Calculated properties

Calculations on gas-phase O atom loss from AuO⁺ to form Au⁺ with ωB97M-V//ωB97X-D3(BJ) (remark: not checked against measurements; includes a large, rough spin-orbit shift) yield a dissociation energy at 0 K of 1.27 eV.

With ωB97M-V//ωB97X-D3(BJ), we obtain for the AlH₃⁺ + PH₃ dissociation channel of isolated AlH₃(PH₃)⁺ (remark: not checked against measurements) a dissociation energy at 0 K of 1.81 eV.